InGaZnO<sub>4</sub> in a low-density amorphous state at 5.53 g/cm³, Zn atom (bonded to 4 O at 1.94 to 2.07 Å), defect-free, melt-quenched sample 5 by DFT-r2SCAN (remark: such values missed their lab check; a learned potential made the glass) => ⁶⁷Zn NQCC (C_Q) 19.5 MHz, quadrupolar asymmetry parameter η<sub>Q</sub> 0.76